Simulation summary

crystal  space group  method  result
Ge1 Si1 Te3  No. 162  r2SCAN meta-GGA  crystal density 5.32 g/cm³; decomposition energy (negative if stable) 27 meV per atom; cohesive energy (E_coh) 3.13 eV per atom; total DOS at the Fermi energy 0.48 per eV per atom
intermetallic Ca3Zn2Sn3  No. 63  r2SCAN meta-GGA  crystal density 4.95 g/cm³; decomposition energy (negative if stable) 41 meV per atom; cohesive energy (E_coh) 2.96 eV per atom; total DOS at the Fermi energy 0.18 per eV per atom
tantalum molybdenum silicide Ta2Mo3Si  No. 194  r²SCAN+rVV10  crystal density 11.65 g/cm³; decomposition energy (negative if stable) 151 meV per atom; cohesive energy (E_coh) 6.81 eV per atom; total DOS at the Fermi energy 0.40 per eV per atom
lithium niobium tungsten oxide LiNbWO6  No. 146  r2SCAN meta-GGA  crystal density 5.98 g/cm³; cohesive energy (E_coh) 6.24 eV per atom